Simulation summary

When SnCd2SeTe2 (space group P-3m1, trigonal) (cell parameters taken from SnGe2SeTe2) is calculated with TPSS, the density of electronic states g(E) within roughly 0.2 eV on either side of the Fermi level is 0.157 states/eV per atom. When ZrMn6Ge6 (space group P6/mmm, hexagonal) is calculated with DFT (PBE), the enthalpy of formation is -0.30 eV atom⁻¹.